First-principles data

ωB97M-V/SMD//B3LYP-D4 predicts that the aqueous oxidation of the Si-Si bond of SiH2-SiH2 in the ring SiH2(SiH2)5 (a cluster model of amorphous silicon) by H2O2 (3 further explicit waters, etchant at 1 mol/L, an alternative to the lowest path found, multistep oxidation) (remark: this method missed its lab check) has a Gibbs energy barrier at 25 °C (largest rise from the reactants or any minimum reached first) of 131.0 kJ/mol.

PBE0-D3(BJ)/SMD//B3LYP-D4 predicts that H3PO4-mediated Ge–O bond cleavage in Ge(GeH3)3–OGeH3 in water, a cluster model of germanium's native oxide (3 further explicit waters, etchant at 1 mol/L, an alternative to the lowest path found, direct path with no adduct) (remark: this method missed its lab check) has a Gibbs energy barrier at 25 °C (largest rise from the reactants or any minimum reached first) of 61.5 kJ/mol.

r2SCAN-D4/SMD//B3LYP-D4 gives the solution-phase oxidation by ClO⁻ of the Si–Ge linkage in SiH(OH)2–GeH3 (a cluster mimicking SiGe, with water as solvent) (3 further explicit waters, etchant at 1 mol/L, an alternative to the lowest path found, one-step oxidation) (remark: this method missed its lab check; only the oxidant's O transfer was searched, and its Cl transfer may be much faster; ωB97M-V's barriers for Ge and SiGe are far above those from measured etch rates) a Gibbs energy barrier at 25 °C (largest rise from the reactants or any minimum reached first) of 31.1 kJ/mol.

r2SCAN-D4/SMD//B3LYP-D4 gives the solution-phase oxidation by ClO⁻ of the Ge–Si linkage in GeH3–SiH3 (a cluster mimicking SiGe, with water as solvent) (3 further explicit waters, etchant at 1 mol/L, one-step oxidation) (remark: this method missed its lab check; only the oxidant's O transfer was searched, and its Cl transfer may be much faster; ωB97M-V's barriers for Ge and SiGe are far above those from measured etch rates) a Gibbs energy barrier at 25 °C (largest rise from the reactants or any minimum reached first) of 31.8 kJ/mol and a log10 of the Eyring rate per bond in s⁻¹ (25 °C, 1 mol/L of etchant) of 7.2.

ωB97M-V/SMD//B3LYP-D4 predicts that Si–F bond scission by OH⁻(aq) in the Si(SiH3)3–F cluster representing a halogen-etched Si surface (6 further explicit waters, etchant at 1 mol/L, associative path) (remark: this method missed its lab check) has a Gibbs energy barrier at 25 °C (largest rise from the reactants or any minimum reached first) of 7.6 kJ/mol and a log10 of the Eyring rate per bond in s⁻¹ (25 °C, 1 mol/L of etchant) of 11.5.

LC-ωPBE-D3(BJ)/SMD//B3LYP-D4 gives the aqueous cleavage of the Si-Si bond of SiH(OH)-SiH2 in the ring SiH(OH)(SiH2)5 (a cluster model of amorphous silicon) by HF (3 further explicit waters, etchant at 1 mol/L, associative path) (remark: this method missed its lab check) a Gibbs energy barrier at 25 °C (largest rise from the reactants or any minimum reached first) of 98.7 kJ/mol and a log10 of the Eyring rate per bond in s⁻¹ (25 °C, 1 mol/L of etchant) of -4.5.

PBE0-D3(BJ)/SMD//B3LYP-D4 predicts that the aqueous oxidation of the Si-H bond of SiH-H on an edge of a ten-atom cage cut from silicon and capped with H, as on a (100) face (a cluster model of silicon) by H2O2 with HCl (3 further explicit waters, etchant at 1 mol/L, its parts already together, one-step oxidation) (remark: this method missed its lab check) has a Gibbs energy barrier at 25 °C (largest rise from the reactants or any minimum reached first) of 115.3 kJ/mol and a log10 of the Eyring rate per bond in s⁻¹ (25 °C, 1 mol/L of preassociated etchant) of -7.4.

LC-ωPBE-D3(BJ)/SMD//B3LYP-D4 predicts that the wet-etch step in which aqueous NH2O⁻ breaks the Si-H bond of the silicon model cluster Si(SiH3)F2-H (3 further explicit waters, etchant at 1 mol/L, associative path) (remark: this method missed its lab check) has a Gibbs energy barrier at 25 °C (largest rise from the reactants or any minimum reached first, even off the path) of 58.0 kJ/mol and a log10 of the Eyring rate per bond in s⁻¹ (25 °C, 1 mol/L of etchant) of 2.6.